Relaxed structures from a DFT study of the reaction Se-Se + CH3OH → Se-OCH3 + H-Se of one molecule with one Se-Se bond in amorphous GeSe2

They can include metastable forms, forms that only their symmetry keeps from distorting, and reference structures, such as a clean host or a free molecule. Many lattices were held, and may come from another functional. Learned potentials proposed many of the starting structures, and made any amorphous part.

A cell of the film after the gas was taken out (34 Ge and 68 Se atoms), relaxed in r2SCAN+rVV10:
102
Lattice="14.2692 0.4928 0.2556 0.4714 14.204 0.0246 0.2429 0.0458 15.202" pbc="T T T"
Ge 5.079 4.416 0.295
Se 6.626 6.178 0.28
Se 10.536 5.39 0.374
Se 2.903 5.298 0.457
Ge 3.154 9.085 0.812
Se 5.397 10.198 0.779
Se 1.631 11.284 0.867
Se 9.27 11.572 0.881
Ge 3.414 13.118 0.949
Se 1.447 0.781 1.464
Ge 10.519 13.469 1.63
Se 12.113 9.256 1.652
Ge 7.888 2.569 1.815
Se 8.755 8.005 2.194
Se 5.49 3.005 2.285
Ge 10.021 9.985 2.458
Se 0.445 6.474 2.627
Se 8.216 0.432 2.729
Se 12.546 13.239 2.905
Ge 4.871 10.688 2.98
Se 8.729 4.375 3.123
Se 4.214 12.959 3.219
Se 3.155 9.113 3.347
Se 5.245 6.84 3.486
Ge 13.004 8.4 3.674
Ge 6.453 4.756 3.872
Ge 7.178 8.203 3.939
Se 3.017 4.574 4.331
Se 6.715 10.449 4.481
Se 9.935 10.915 4.632
Ge 0.855 5.381 4.71
Ge 12.15 11.68 4.687
Se 14 10.228 4.791
Se 11.181 1.403 4.867
Se 11.307 7.438 5.037
Se 0.95 13.669 5.323
Se 13.423 4.299 5.463
Se 6.174 3.541 5.908
Se 8.119 7.181 5.906
Se 10.116 3.062 6.191
Ge 3.865 3.937 6.489
Se 0.561 6.86 6.544
Se 4.444 8.173 6.536
Se 4.33 12.041 6.506
Ge 13.084 14.578 6.544
Ge 12.702 6.282 6.586
Se 2.347 2.155 6.766
Se 12.073 12.453 6.934
Ge 2.086 12.511 7.083
Ge 6.652 8.235 7.424
Se 1.407 10.291 7.577
Se 5.454 0.902 7.656
Ge 3.783 10.076 7.758
Se 7.247 10.497 7.94
Ge 10.126 1.859 8.223
Se 9.377 14.03 8.213
Se 3.993 5.289 8.439
Ge 3.296 1.071 8.641
Se 12.451 1.429 8.619
Se 11.424 6.045 8.571
Ge 12.631 9.989 8.745
Se 0.406 3.877 9.007
Se 2.156 13.619 9.189
Ge 7.025 0.604 9.399
Se 9.194 3.507 9.65
Se 6.862 7.343 9.614
Se 10.34 9.854 9.674
Ge 2.544 4.223 10.016
Ge 6.501 9.676 10.062
Se 4.165 10.146 10.094
Ge 13.145 5.874 10.257
Se 13.282 11.845 10.301
Se 13.996 8.123 10.504
Se 6.27 13.142 10.531
Se 3.41 2.136 10.745
Se 7.637 2.296 10.944
Ge 11.228 11.292 11.255
Se 2.716 5.661 11.893
Se 12.187 4.629 12.012
Se 9.968 13.182 11.997
Se 7.514 10.063 12.185
Se 8.728 5.783 12.251
Ge 7.724 12.455 12.29
Se 1.564 9.52 12.459
Se 10.033 7.74 12.742
Ge 13.711 9.004 12.755
Se 0.907 13.516 12.959
Se 4.232 11.391 13.093
Se 11.755 10.174 13.365
Se 0.746 3.002 13.468
Ge 11.752 6.33 13.613
Se 5.015 2.941 13.719
Ge 2.86 4.034 13.66
Ge 1.969 11.512 13.693
Ge 4.643 13.729 13.745
Se 13.828 7.237 14.31
Se 7.069 13.421 14.31
Ge 8.692 5.04 14.495
Ge 0.45 0.947 14.69
Se 8.366 2.677 14.656
Se 11.622 14.367 14.785
Se 12.406 2.034 15.402

A cell of the film with the gas or its products, at a minimum along the reaction's path (1 C, 34 Ge, 4 H, 1 O and 68 Se atoms), relaxed in r2SCAN+rVV10:
108
Lattice="14.4688 0.1733 -0.3084 0.1747 14.6776 0.3222 -0.3135 0.3205 15.156" pbc="T T T"
Ge 10.205 3.726 -0.068
Ge 1.543 3.258 0.249
Se 0.807 5.528 0.444
Se 6.385 12.495 0.439
Se 4.183 7.572 0.483
Se 11.616 9.057 0.506
Ge 2.504 9.234 0.516
Ge 14.413 0.934 0.748
Se 12.23 4.766 0.675
Ge 4.826 14.384 0.805
Ge 6.864 2.904 1.082
Se 8.249 9.966 1.463
Se 0.35 13.052 1.495
Se 10.376 13.107 1.464
Se 12.275 1.493 1.675
Se 9.139 2.826 1.839
Se 6.137 5.088 1.791
Se 5.671 1.163 2.109
Se 1.59 1.988 2.261
Ge 10.196 8.747 2.398
Se 1.445 9.562 2.615
Ge 5.687 12.001 2.633
Se 9.45 6.552 2.743
Ge 11.62 5.584 2.807
Se 3.759 13.316 2.761
Se 5.339 9.654 2.979
Ge 9.166 11.727 2.957
Se 13.346 7.186 3.077
Ge 11.66 14.253 3.108
Ge 6.175 4.593 4.121
Ge 3.269 9.683 4.111
Se 7.401 12.639 4.208
Se 10.466 10.184 4.258
Se 9.985 0.316 4.469
Se 13.224 13.09 4.454
Se 11.629 3.987 4.572
Se 7.302 2.564 4.666
Se 3.967 4.014 4.874
Ge 13.329 7.62 5.427
Se 2.667 11.604 5.367
Se 7.072 6.388 5.505
Se 3.475 7.777 5.486
Se 14.341 9.763 5.458
Ge 5.268 2.314 5.881
Se 4.648 14.772 6.102
Ge 11.764 13.905 6.172
Ge 10.66 5.335 6.291
Se 11.123 7.642 6.297
Ge 1.593 8.316 6.835
Se 8.368 5.126 6.953
Se 10.683 11.946 7.048
Se 0.375 6.298 7.186
Se 12.64 0.708 7.299
O 7.706 8.428 7.611
Ge 3.212 11.376 7.665
Ge 3.27 0.228 7.831
Se 5.592 11.586 7.801
Ge 10.525 1.892 7.881
Se 2.093 2.296 7.867
H 8.528 8.042 7.955
H 5.71 8.26 7.979
Se 5.968 2.864 8.072
Se 11.827 4.191 8.1
Se 1.796 13.203 8.258
C 6.649 8.038 8.49
H 6.682 6.964 8.715
Se 2.338 9.455 8.79
Se 3.654 5.839 8.877
Se 12.855 9.361 8.912
Ge 3.86 3.471 8.958
Ge 9.896 12.464 9.225
H 6.676 8.604 9.435
Se 8.195 14.127 9.482
Ge 6.107 12.93 9.698
Se 8.939 10.386 9.8
Se 9.846 7.031 10.122
Se 11.045 1.384 10.25
Se 4.581 14.647 10.234
Ge 11.149 5.064 10.348
Se 11.807 13.031 10.529
Ge 11.973 7.983 10.624
Se 7.8 3.624 10.744
Ge 12.907 10.95 10.672
Se 13.165 6.006 11.166
Se 3.737 3.179 11.31
Ge 3.748 5.551 11.255
Ge 10.033 3.125 11.404
Se 0.65 11.512 11.428
Se 5.888 11.801 11.775
Ge 8.086 10.99 11.927
Se 2.082 6.933 12.191
Se 11.924 9.582 12.365
Se 5.635 6.42 12.459
Ge 7.183 4.659 12.792
Se 8.028 8.985 13.198
Se 9.458 12.31 13.404
Se 10.505 2.324 13.575
Ge 0.593 11.318 13.775
Se 3.187 0.661 13.859
Se 6.49 2.724 13.928
Se 8.917 5.841 13.905
Se -0.241 2.208 14.13
Se 0.22 9.034 14.437
Se 13.373 12.969 14.37
Se 3.363 4.041 14.485
Ge 2.538 6.28 14.471
Ge 9.387 10.301 14.61
Se 2.777 11.614 14.612

A cell of the film with the gas or its products, at a minimum along the reaction's path (1 C, 34 Ge, 4 H, 1 O and 68 Se atoms), relaxed in r2SCAN+rVV10:
108
Lattice="14.4688 0.1733 -0.3084 0.1747 14.6776 0.3222 -0.3135 0.3205 15.156" pbc="T T T"
Ge 10.234 3.741 0.009
Ge 1.488 3.197 0.305
Se 0.788 5.471 0.54
Se 6.352 12.642 0.546
Se 11.473 8.956 0.627
Se 4.098 7.551 0.712
Ge 2.409 9.209 0.678
Ge 14.329 0.892 0.844
Se 12.25 4.748 0.811
Ge 4.785 14.512 0.897
Ge 6.88 2.9 1.031
Se 6.085 5.102 1.495
Se 8.122 9.907 1.577
Se 0.281 13.016 1.62
Se 10.231 13.097 1.608
Se 12.183 1.455 1.754
Se 9.114 2.836 1.88
Se 5.65 1.287 2.183
Se 1.511 1.954 2.341
Ge 10.054 8.658 2.53
Se 1.288 9.587 2.74
Ge 5.583 12.173 2.717
Se 5.111 9.855 2.913
Se 3.682 13.519 2.854
Ge 11.651 5.549 2.965
Se 9.442 6.435 2.999
Ge 9.05 11.671 3.078
Se 13.376 7.158 3.218
Ge 11.545 14.247 3.232
Ge 6.024 4.86 3.866
Se 6.496 7.219 4.219
Ge 3.127 9.828 4.198
Se 10.356 10.12 4.367
Se 7.31 12.602 4.355
Se 13.139 13.046 4.497
Se 7.337 3.008 4.634
Se 9.963 0.349 4.661
Se 11.733 3.886 4.69
Se 3.931 4.21 4.84
Se 2.569 11.772 5.429
Ge 13.328 7.646 5.558
Se 3.402 7.948 5.594
Se 14.213 9.841 5.583
O 7.478 7.491 5.705
Se 4.689 0.329 5.834
Ge 5.335 2.613 5.887
Ge 11.773 13.87 6.284
Se 11.135 7.523 6.431
Ge 10.951 5.177 6.523
H 6.09 8.592 6.832
C 6.76 7.732 6.927
Ge 1.536 8.492 6.957
Se 8.716 4.82 7.136
Se 10.704 11.887 7.138
H 6.191 6.848 7.238
Se 12.791 0.552 7.417
Se 0.412 6.424 7.357
H 7.534 7.955 7.669
Ge 3.184 11.556 7.711
Ge 3.414 0.432 7.847
Se 2.182 2.477 7.82
Se 5.567 11.749 7.791
Ge 10.794 1.953 7.936
Se 5.996 3.162 8.093
H 8.959 5.785 8.244
Se 12.285 4.128 8.283
Se 1.887 13.457 8.309
Se 2.261 9.697 8.886
Ge 3.87 3.69 8.98
Se 3.676 6.061 9.02
Se 12.925 9.332 9.045
Ge 9.886 12.392 9.302
Se 8.248 14.114 9.551
Ge 6.123 13.01 9.738
Se 8.926 10.308 9.888
Se 10.011 6.917 10.228
Se 11.001 1.313 10.327
Se 4.721 14.839 10.255
Ge 11.384 4.994 10.457
Se 11.76 12.979 10.642
Se 7.908 3.777 10.78
Ge 12.09 7.939 10.766
Ge 12.899 10.927 10.795
Se 3.698 3.276 11.309
Ge 3.751 5.646 11.382
Se 13.318 6.004 11.385
Ge 10.104 3.128 11.457
Se 0.627 11.513 11.576
Se 5.849 11.836 11.787
Ge 8.021 10.952 11.99
Se 2.125 7.03 12.372
Se 11.89 9.561 12.474
Se 5.638 6.411 12.641
Ge 7.229 4.666 12.865
Se 7.905 8.963 13.281
Se 9.397 12.244 13.496
Se 10.505 2.328 13.644
Se 3.185 0.778 13.918
Se 14.156 2.316 13.906
Se 6.533 2.673 13.897
Ge 0.527 11.282 13.916
Se 8.936 5.863 14.015
Se 3.298 3.941 14.501
Se 13.28 12.896 14.522
Ge 2.545 6.225 14.617
Se 0.155 8.994 14.556
Ge 9.266 10.245 14.723
Se 2.704 11.579 14.77

A cell of the film after the reaction (1 C, 34 Ge, 4 H, 1 O and 68 Se atoms), relaxed in r2SCAN+rVV10:
108
Lattice="14.4688 0.1733 -0.3084 0.1747 14.6776 0.3222 -0.3135 0.3205 15.156" pbc="T T T"
Ge 10.234 3.796 -0.03
Ge 1.505 3.299 0.262
Se 0.793 5.573 0.483
Se 11.558 9.087 0.529
Se 6.368 12.643 0.474
Se 4.128 7.645 0.606
Ge 2.45 9.31 0.568
Ge 14.353 0.984 0.772
Se 12.253 4.82 0.753
Ge 4.815 14.526 0.842
Ge 6.881 2.983 1.032
Se 8.192 9.986 1.5
Se 0.286 13.104 1.521
Se 10.286 13.165 1.523
Se 6.085 5.189 1.582
Se 12.216 1.546 1.709
Se 9.125 2.918 1.861
Se 5.672 1.31 2.132
Se 1.534 2.035 2.281
Ge 10.152 8.761 2.431
Se 1.347 9.689 2.635
Ge 5.624 12.147 2.65
Se 3.725 13.501 2.793
Ge 11.652 5.62 2.902
Se 9.464 6.555 2.852
Se 5.228 9.817 2.943
Ge 9.101 11.751 3.003
Se 13.352 7.253 3.143
Ge 11.581 14.321 3.156
Ge 5.92 4.802 3.904
Ge 3.177 9.831 4.12
Se 10.423 10.205 4.288
Se 7.352 12.674 4.265
Se 13.161 13.122 4.444
Se 9.972 0.413 4.568
Se 7.273 2.954 4.625
Se 11.742 3.973 4.632
Se 6.488 6.959 4.685
Se 3.851 4.136 4.874
Se 2.613 11.77 5.367
Ge 13.336 7.715 5.49
Se 3.386 7.932 5.489
Se 14.249 9.896 5.511
Se 4.64 0.286 5.827
Ge 5.298 2.557 5.899
Ge 11.768 13.942 6.213
Se 11.154 7.594 6.383
Ge 10.945 5.251 6.472
O 6.1 6.681 6.458
Ge 1.555 8.507 6.871
Se 8.681 4.949 6.978
H 6.02 8.709 6.99
H 7.644 7.952 7.104
Se 10.683 11.965 7.063
C 6.566 7.79 7.24
Se 0.408 6.45 7.263
Se 12.76 0.642 7.35
Ge 3.187 11.549 7.658
Ge 3.367 0.407 7.838
Se 2.159 2.463 7.838
Se 5.569 11.756 7.76
Ge 10.746 2.009 7.898
Se 5.998 3.108 8.086
H 8.873 5.946 8.065
Se 12.248 4.172 8.235
H 6.359 7.519 8.28
Se 1.851 13.421 8.266
Se 2.3 9.665 8.817
Ge 3.881 3.668 8.968
Se 3.689 6.039 8.953
Se 12.922 9.385 8.958
Ge 9.881 12.45 9.239
Se 8.224 14.149 9.53
Ge 6.106 13.02 9.707
Se 8.931 10.354 9.807
Se 9.988 6.98 10.148
Se 4.666 14.809 10.248
Se 10.993 1.372 10.289
Ge 11.355 5.057 10.405
Se 11.774 13.038 10.554
Se 7.896 3.827 10.746
Ge 12.071 8.002 10.681
Ge 12.917 10.985 10.702
Se 3.715 3.306 11.307
Ge 3.752 5.677 11.318
Se 13.294 6.07 11.317
Ge 10.092 3.185 11.421
Se 0.645 11.583 11.463
Se 5.841 11.817 11.739
Ge 8.03 10.984 11.917
Se 2.119 7.073 12.285
Se 11.908 9.631 12.387
Se 5.639 6.491 12.557
Ge 7.226 4.749 12.822
Se 7.969 9.007 13.227
Se 9.396 12.323 13.392
Se 10.502 2.384 13.607
Se 14.182 2.425 13.842
Ge 0.562 11.381 13.806
Se 3.199 0.815 13.882
Se 6.52 2.778 13.892
Se 8.943 5.925 13.976
Se 13.325 13.02 14.387
Se 3.323 4.058 14.483
Ge 2.544 6.327 14.545
Se 0.188 9.096 14.46
Ge 9.325 10.334 14.636
Se 2.741 11.68 14.656

A cell of the film after the gas was taken out (34 Ge and 68 Se atoms), relaxed in r2SCAN+rVV10:
102
Lattice="14.4688 0.1733 -0.3084 0.1747 14.6776 0.3222 -0.3135 0.3205 15.156" pbc="T T T"
Ge 10.228 3.716 -0.064
Ge 1.552 3.265 0.245
Se 0.81 5.536 0.417
Se 6.384 12.51 0.445
Se 4.186 7.587 0.462
Se 11.608 9.072 0.478
Ge 2.501 9.241 0.506
Se 12.246 4.758 0.694
Ge 14.414 0.94 0.757
Ge 4.843 14.41 0.831
Ge 6.881 2.924 1.113
Se 8.239 9.974 1.442
Se 10.356 13.124 1.448
Se 0.342 13.055 1.504
Se 12.282 1.503 1.702
Se 6.127 5.108 1.813
Se 9.156 2.855 1.859
Se 5.711 1.17 2.142
Se 1.589 2.004 2.265
Ge 10.189 8.753 2.369
Se 1.437 9.55 2.605
Ge 5.679 12.005 2.633
Se 9.441 6.559 2.715
Ge 11.609 5.586 2.814
Se 3.761 13.333 2.771
Ge 9.154 11.736 2.938
Se 5.324 9.658 2.965
Se 13.341 7.18 3.078
Ge 11.648 14.252 3.102
Ge 6.18 4.634 4.145
Ge 3.256 9.688 4.106
Se 10.466 10.19 4.227
Se 7.395 12.628 4.212
Se 13.202 13.076 4.45
Se 9.967 0.304 4.464
Se 11.589 3.999 4.59
Se 7.351 2.635 4.691
Se 3.993 4.033 4.926
Ge 13.325 7.622 5.425
Se 14.334 9.765 5.442
Se 2.647 11.615 5.351
Se 7.078 6.448 5.527
Se 3.478 7.802 5.503
Ge 5.316 2.327 5.902
Se 4.697 14.785 6.103
Ge 11.738 13.884 6.168
Ge 10.647 5.353 6.321
Se 11.132 7.654 6.315
Ge 1.583 8.33 6.838
Se 8.353 5.228 7.019
Se 10.655 11.913 7.021
Se 0.378 6.304 7.182
Se 12.608 0.677 7.307
Ge 3.177 11.389 7.652
Ge 3.3 0.246 7.824
Se 5.558 11.578 7.783
Ge 10.499 1.878 7.884
Se 2.148 2.33 7.852
Se 6.019 2.83 8.098
Se 11.812 4.172 8.106
Se 1.794 13.247 8.227
Se 2.286 9.491 8.793
Se 3.788 5.867 8.872
Se 12.877 9.336 8.915
Ge 3.919 3.492 8.959
Ge 9.868 12.39 9.206
Se 8.179 14.059 9.501
Ge 6.078 12.89 9.698
Se 8.921 10.294 9.767
Se 9.856 7.012 10.079
Se 4.582 14.63 10.239
Se 11.018 1.358 10.252
Ge 11.144 5.051 10.358
Se 11.772 12.988 10.499
Ge 11.971 7.956 10.618
Ge 12.904 10.928 10.667
Se 7.795 3.604 10.771
Ge 3.793 5.57 11.25
Se 13.164 5.984 11.175
Se 3.753 3.198 11.307
Ge 10.034 3.109 11.415
Se 0.632 11.536 11.428
Se 5.842 11.715 11.746
Ge 8.042 10.914 11.889
Se 2.105 6.938 12.167
Se 11.921 9.562 12.357
Se 5.649 6.417 12.509
Ge 7.202 4.657 12.814
Se 8.016 8.94 13.203
Se 9.41 12.28 13.332
Se 10.516 2.304 13.586
Ge 0.585 11.326 13.774
Se 3.215 0.7 13.883
Se 8.959 5.832 13.898
Se 6.507 2.731 13.963
Se -0.235 2.207 14.135
Se 0.22 9.038 14.423
Se 13.365 12.972 14.379
Se 3.374 4.046 14.483
Ge 2.547 6.286 14.452
Ge 9.37 10.297 14.582
Se 2.768 11.627 14.612

A cell of the film after the reaction (1 C, 34 Ge, 4 H, 1 O and 68 Se atoms), relaxed in r2SCAN+rVV10:
108
Lattice="14.4029 -0.4137 -0.1666 -0.4284 14.7986 0.2895 -0.1702 0.2859 14.8278" pbc="T T T"
Se 12.678 0.024 -0.123
Se 6.253 0.365 -0.053
C 8.448 8.853 0.1
Ge 5.438 6.608 0.279
Se 5.162 4.256 0.62
Se 9.041 12.632 0.808
Se 9.285 5.238 1.011
H 7.987 8.565 1.05
Se 0.574 12.626 0.979
Se 9.691 1.775 1.145
Se 5.658 11.355 1.133
Ge 6.884 13.356 1.381
Se 13.104 5.05 1.517
Ge 3.408 8.104 1.94
Se 13.539 8.996 2.12
Se 5.671 7.597 2.445
Se 0.679 1.381 2.635
Se 1.873 6.431 2.606
Ge 12.7 6.918 2.92
Ge 5.015 4.211 2.981
Se 2.579 10.016 3.012
Ge 4.435 11.473 3.154
Se 3.346 13.556 3.246
Se 4.52 1.885 3.312
Se 11.166 14.424 3.427
Se 6.99 14.637 3.382
Se 10.514 7.137 3.891
Se 7.116 4.658 4.01
Ge 2.257 1.992 4.221
Ge 3.239 5.394 4.197
Ge 13.79 -0.191 4.327
Se -0.284 12.664 4.37
Se 13.923 6.609 4.937
Se 5.956 10.976 4.906
Ge 10.376 -0.008 5.084
Ge 1.842 13.263 5.119
Se 9.305 2.173 5.237
Se 11.35 3.44 5.176
Ge 6.669 13.204 5.26
Ge 6.321 1.712 5.439
Se 1.793 3.992 5.39
Se 4.306 6.802 5.75
Ge 11.9 7.508 5.81
Se 11.908 9.879 5.969
Se 2.241 0.518 6.061
Ge 6.064 5.186 6.097
Se 8.841 12.822 6.12
Se 1.386 9.966 6.595
Se 5.221 14.356 6.732
Se 12.113 0.374 6.829
Se 2.727 11.859 6.852
Se 5.312 3.182 7.114
Se 7.829 6.338 7.191
Ge 11.699 4.171 7.44
Ge 13.741 10.228 7.477
Se 13.885 3.394 7.944
Se 11.403 6.497 7.886
Se 4.975 9.056 8.038
Se 1.548 6.767 8.155
Se -0.232 12.917 8.266
Ge 12.031 13.241 8.694
Ge 10.765 1.059 8.793
Se 10.454 11.541 8.83
Se 6.675 11.609 8.805
Se 8.589 0.194 8.938
Ge 6.585 7.469 8.858
Se 10.2 3.329 9.069
Ge 3.467 7.682 9.27
Se 13.117 9.136 9.489
Ge 8.552 12.714 9.726
Ge 0.387 7.896 9.927
Se 5.054 6.039 9.977
Se 2.344 0.348 10.077
Se 12.354 -0.021 10.217
Se 2.353 4.144 10.243
Se 8.316 8.381 10.202
Ge -0.001 4.399 10.37
Ge 7.062 10.328 10.783
Se 5.926 0.313 10.929
Se 2.298 8.87 10.943
Se 13.539 5.964 11.11
Ge 1.806 2.2 11.492
Se 13.983 2.373 11.912
Se 5.096 9.821 11.919
Se 8.348 11.932 11.968
H 5.62 8.448 12.242
Ge 3.354 14.719 12.206
Se 9.488 0.549 12.383
Se -0.427 13.555 12.36
Se 7.264 3.535 12.737
Ge 7.198 1.132 12.751
Se 3.329 12.48 12.986
Se 11.046 4.212 13.067
Se 3.061 1.607 13.417
Se 7.005 7.15 13.479
Se 11.552 7.804 13.52
Se 0.479 9.882 13.489
Ge 1.065 12.212 13.629
O 7.392 8.893 13.821
Ge 9.077 3.687 14.3
Se 11.34 11.224 14.252
Ge 12.897 13.005 14.313
Se 3.324 8.114 14.412
Ge 10.143 0.218 14.632
Ge 12.873 9.444 14.639
Ge 11.242 5.823 14.787
H 9.235 8.63 14.793
H 8.429 10.222 14.915

A cell of the film with the gas or its products, at a minimum along the reaction's path (1 C, 34 Ge, 4 H, 1 O and 68 Se atoms), relaxed in r2SCAN+rVV10:
108
Lattice="14.7423 -0.069 0.022 -0.0664 14.4732 -0.4924 0.0221 -0.4959 14.7514" pbc="T T T"
C 10.867 9.709 -0.194
Se 14.367 9.881 -0.14
H 8.954 9.21 -0.034
Se 4.593 13.557 0.084
Se 5.321 2.869 0.242
H 10.626 10.709 0.184
Se 2.431 5.618 0.336
H 11.394 9.141 0.584
Se 6.113 6.246 0.685
Se 10.377 1.771 0.766
Se 3.426 9.72 0.779
Ge 6.653 12.775 0.915
Se 2.028 1.752 1.166
Se 9.932 5.831 1.189
Ge 1.249 10.361 1.519
Ge 4.316 1.198 1.614
Ge 4.093 6.159 1.95
Ge 10.126 3.681 2.174
Se 6.121 10.857 2.246
Ge 7.799 5.673 2.259
Se 1.694 12.584 2.285
Se 8.076 13.904 2.444
Ge 3.263 8.348 2.713
Se 12.8 11.458 2.739
Se 7.941 3.488 3.146
Se 0.928 8.635 3.137
Se 9.651 10.327 3.337
Ge 14.408 13.029 3.43
Se 13.672 0.733 3.479
Se 12.076 3.733 3.533
Ge 7.827 11.8 3.56
Se 4.922 1.323 3.848
Se 4.459 4.791 3.828
Se 7.716 7.445 3.782
Se 11.651 7.645 4.436
Ge 11.203 11.689 4.467
Ge 2.728 0.49 4.617
Se 4.519 8.873 4.674
Se 10.483 13.952 4.805
Ge 11.663 5.397 5.172
Ge 4.613 6.594 5.392
Ge 14.408 1.063 5.746
Se 1.596 2.444 5.797
Se 7.196 11.864 5.828
Se -0.052 13.28 5.75
Ge 8.247 6.67 5.941
Se 3.616 13.642 5.966
Se 13.721 5.394 6.348
Ge 8.632 13.669 6.324
Se 9.709 4.828 6.387
Se 7.361 1.167 6.46
Ge 11.079 8.659 6.535
Se 2.679 6.116 6.636
Se 11.927 10.876 6.585
Se 8.768 8.753 6.919
Se 6.24 5.994 7.01
Se 12.679 1.704 7.248
Ge 5.291 0.423 7.582
Ge 13.484 3.775 8.031
Se 4.196 2.405 8.522
Se 12.192 7.978 8.532
Se 9.609 13.384 8.489
Ge 3.053 7.372 8.603
Se 0.904 8.317 8.642
Se 4.835 8.962 8.741
Se 0.998 3.692 8.788
Se 5.842 13.386 8.769
Se 2.387 11.854 9.312
Se 8.07 2.378 9.361
Se 8.725 6.11 9.476
Ge 11.077 6.232 9.707
Se 11.952 4.048 9.8
Ge 7.862 0.079 9.954
Se 3.547 5.879 10.387
Ge 3.809 10.303 10.434
Ge 1.392 5 10.768
Se 8.66 9.869 10.763
Se 14.712 -0.15 10.872
Ge 4.103 2.2 10.887
Ge 0.687 8.564 10.977
Se 13.748 10.181 11.146
Ge 1.931 13.379 11.08
Ge 8.905 7.59 11.349
Se 5.362 11.657 11.608
Ge 7.699 2.569 11.676
Se 11.394 0.881 11.84
Se 14.623 6.405 11.913
Se 5.613 3.7 11.95
Se 11.128 7.017 11.954
Se 3.969 0.194 12.146
Se 2.047 2.954 12.096
Se 2.7 9.036 12.111
Se 7.75 0.286 12.327
Se 6.876 6.881 12.302
Ge 7.137 10.368 12.498
Ge 13.437 0.238 12.864
Se 9.095 3.977 12.938
Ge 14.45 11.244 13.141
Se 1.768 12.47 13.253
Ge 10.826 2.472 13.511
Se 12.8 3.796 13.722
H 11.54 9.312 13.684
Se 12.798 12.831 13.749
Se 6.529 8.554 13.906
Se 8.259 11.874 13.934
O 9.716 8.516 14.123
Se 14.058 1.966 14.464
Ge 3.076 2.907 14.528

A cell of the film with the gas or its products, at a minimum along the reaction's path (1 C, 34 Ge, 4 H, 1 O and 68 Se atoms), relaxed in r2SCAN+rVV10:
108
Lattice="14.7423 -0.069 0.022 -0.0664 14.4732 -0.4924 0.0221 -0.4959 14.7514" pbc="T T T"
H 10.078 8.484 -0.057
Se 14.409 9.888 -0.09
Se 4.739 13.637 0.125
C 9.124 8.971 0.171
H 9.256 10.056 0.186
Se 5.428 2.929 0.337
Se 2.604 5.69 0.309
Se 6.334 6.338 0.583
Se 10.434 1.761 0.759
Se 3.57 9.889 0.781
Ge 6.824 12.863 0.935
H 8.758 8.631 1.147
Se 2.132 1.801 1.222
Se 10.137 5.81 1.205
Ge 1.345 10.421 1.518
Ge 4.418 1.251 1.691
Ge 4.309 6.263 1.867
Ge 10.254 3.659 2.187
Ge 7.971 5.729 2.208
Se 6.272 10.998 2.329
Se 1.813 12.637 2.341
Se 8.248 14.015 2.455
Ge 3.457 8.437 2.661
Se 12.91 11.572 2.757
Se 8.04 3.549 3.118
Se 1.114 8.632 3.082
Se 9.785 10.466 3.38
Se 13.799 0.814 3.525
Se 12.233 3.754 3.514
Ge 14.53 13.108 3.476
Ge 7.966 11.943 3.625
Se 7.858 7.523 3.708
Se 4.623 4.903 3.763
Se 5.024 1.367 3.924
Se 11.855 7.738 4.409
Ge 11.338 11.818 4.504
Ge 2.845 0.501 4.686
Se 4.65 8.954 4.667
Se 10.612 14.081 4.86
Ge 11.839 5.471 5.111
Ge 4.772 6.674 5.37
Ge 14.51 1.138 5.8
Se 1.732 2.473 5.842
Se 0.038 13.356 5.804
Ge 8.427 6.772 5.87
Se 7.352 11.967 5.897
Se 3.742 13.623 6.003
Se 9.854 4.887 6.247
Se 13.877 5.451 6.325
Ge 8.766 13.785 6.382
Se 7.44 1.243 6.513
Ge 11.282 8.756 6.513
Se 2.877 6.132 6.649
Se 12.099 10.982 6.596
Se 8.965 8.869 6.823
Se 6.429 6.11 6.969
Se 12.781 1.803 7.297
Ge 5.388 0.431 7.629
Ge 13.617 3.874 8.051
Se 12.458 8.115 8.496
Se 9.734 13.517 8.547
Se 4.254 2.387 8.558
Ge 3.218 7.375 8.639
Se 1.052 8.281 8.655
Se 1.131 3.75 8.786
Se 4.975 8.998 8.779
Se 5.954 13.429 8.844
Se 9.049 6.213 9.194
Se 2.449 11.848 9.344
Se 8.114 2.474 9.413
Ge 11.314 6.423 9.709
Se 12.196 4.239 9.893
Ge 7.955 0.169 10.005
Se 3.67 5.872 10.427
Ge 3.899 10.318 10.456
Se 8.522 9.859 10.667
Ge 1.496 5.029 10.789
Se 0.032 -0.085 10.868
Ge 4.09 2.13 10.913
Ge 0.8 8.562 10.986
Se 13.862 10.182 11.135
Ge 1.955 13.338 11.132
Ge 8.822 7.549 11.161
Se 6.899 6.282 11.577
Ge 7.732 2.634 11.729
Se 5.351 11.72 11.712
Se 11.469 0.945 11.824
Se -0.005 6.5 11.937
Se 5.561 3.593 12.038
Se 11.06 7.206 11.957
Se 2.076 2.978 12.131
Se 2.804 9.04 12.127
Se 3.955 0.172 12.214
Se 7.837 0.357 12.378
Ge 7.189 10.494 12.507
H 6.223 7.184 12.569
Ge 13.479 0.235 12.868
Se 9.167 4.044 12.955
Ge 14.483 11.228 13.165
Se 1.791 12.461 13.318
Ge 10.883 2.504 13.523
Se 12.804 12.811 13.711
Se 12.892 3.781 13.779
O 8.248 8.059 13.876
Se 8.389 12.013 13.88
Se 6.553 8.773 14.005
Se 14.112 1.922 14.502
Ge 3.186 2.942 14.567
